First-principles data

Crystal	Symmetry	Case	Functional	Remark	Result
Nb2RuPd5	Pbam	neutral Pd vacancy (site 2 of 3), 32-atom cell	r²SCAN	-	near-Fermi-level density of states (DOS, window half-width ≈ 0.4 eV) 0.595 states/eV per atom
Sc2Pt4AlGe	Amm2	-	GGA-PBEsol	-	near-Fermi-level density of states (DOS, window half-width ≈ 0.4 eV) 0.311 states/eV per atom
Ca4RhPd3	P4/mmm	V_Rh⁰ defect, 32-site supercell	r²SCAN	-	near-Fermi-level density of states (DOS, window half-width ≈ 0.4 eV) 0.360 states/eV per atom
CaLaSe2	I41/amd	V_Ca⁰ defect, 32-site supercell	HSE	-	near-Fermi-level density of states (DOS, window half-width ≈ 0.4 eV) 0.314 states/eV per atom
NbMo3Se7Te	P1	W substituting for Mo (next to 5 Se and 1 Te), 1 in 6	mBEEF	-	near-Fermi-level density of states (DOS, window half-width ≈ 0.4 eV) 0.375 states/eV per atom
La4Rh3	I-43d	Rh_i⁰ defect, 28-site supercell	HSE	doubtful: the average over energy may be far from the value at the Fermi level itself, and can even change the other way	near-Fermi-level density of states (DOS, window half-width ≈ 0.4 eV) 0.469 states/eV per atom
Hf4S4SeTe3	P3m1	Br_S defect (site 2 of 4), 1/12 substitution	r²SCAN	-	near-Fermi-level density of states (DOS, window half-width ≈ 0.4 eV) 0.300 states/eV per atom
CaPdGa11	P-1	V_Ga⁰ defect (12-fold site), 26-site supercell	GGA-PBEsol	-	near-Fermi-level density of states (DOS, window half-width ≈ 0.4 eV) 0.362 states/eV per atom
BaCu2Al	C2/m	-	r²SCAN	doubtful	near-Fermi-level density of states (DOS, window half-width ≈ 0.4 eV) 0.581 states/eV per atom
PdNi3GeSi3	R3	Zn_Pd defect, 1/4 substitution	OFR2	-	near-Fermi-level density of states (DOS, window half-width ≈ 0.4 eV) 0.424 states/eV per atom
NbSe4	C2/c	Zr substituting for Nb, 1 in 6	HISS	doubtful: the cells may differ in a second way, such as a distortion that only some of them made, so their differences needn't come from the stated change	near-Fermi-level density of states (DOS, window half-width ≈ 0.4 eV) 0.073 states/eV per atom
TiAl3 (titanium trialuminide)	I4/mmm	-	TM	-	near-Fermi-level density of states (DOS, window half-width ≈ 0.4 eV) 0.378 states/eV per atom
Fe4CoPt3	C2/m	Pd_Pt defect (next to 4 Co and 8 Fe), 1/12 substitution	r²SCAN	doubtful: the cells may differ in a second way, such as a distortion that only some of them made, so their differences needn't come from the stated change	near-Fermi-level density of states (DOS, window half-width ≈ 0.4 eV) 0.586 states/eV per atom; near-EF spin polarization -57.66 %; total spin magnetic moment of the cell 61.32 μ_B; maximum spin magnetic moment on a single atom 3.284 μ_B
Ge6Si5C	Pm	As_Si defect (site 2 of 5), 1/10 substitution	GGA-PBEsol	-	near-Fermi-level density of states (DOS, window half-width ≈ 0.4 eV) 0.145 states/eV per atom
Mg2CuGa8	Cmmm	-	LDA	-	near-Fermi-level density of states (DOS, window half-width ≈ 0.4 eV) 0.365 states/eV per atom
Mo3ReS6Te2	Pmm2	-	r2SCAN+rVV10	-	near-Fermi-level density of states (DOS, window half-width ≈ 0.4 eV) 0.253 states/eV per atom
Pd8InSn2	Immm	neutral Pd-on-Sn antisite, 33-atom cell	rev-vdW-DF2	-	near-Fermi-level density of states (DOS, window half-width ≈ 0.4 eV) 0.478 states/eV per atom
RhCu3Al6	P3m1	In_Al defect (site 1 of 6), 1/18 substitution	GGA-PBEsol	-	near-Fermi-level density of states (DOS, window half-width ≈ 0.4 eV) 0.198 states/eV per atom
ZrIrPtZn	I-4m2	Hf_Zr defect, 1/8 substitution	r²SCAN	-	near-Fermi-level density of states (DOS, window half-width ≈ 0.4 eV) 0.290 states/eV per atom
ScRhPt2	P4/mmm	-	WC	-	near-Fermi-level density of states (DOS, window half-width ≈ 0.4 eV) 0.811 states/eV per atom
Y3NbRu4	P4/mmm	-	HSE	-	near-Fermi-level density of states (DOS, window half-width ≈ 0.4 eV) 0.333 states/eV per atom
Sr2Ca2La4In7Sn	Cm	middle pair	r²SCAN	-	near-Fermi-level density of states (DOS, window half-width ≈ 0.4 eV) 0.604 states/eV per atom; energy of the pair relative to the two isolated defects 0.094 eV
CoIn5	I4/mcm	(100) surface plane, 3.5 Å thick film	r²SCAN	doubtful	near-Fermi-level density of states (DOS, window half-width ≈ 0.4 eV) 0.526 states/eV per atom
Zr4NiPtGe2Si2	Cm	-	vdW-DF3-opt2	-	near-Fermi-level density of states (DOS, window half-width ≈ 0.4 eV) 0.515 states/eV per atom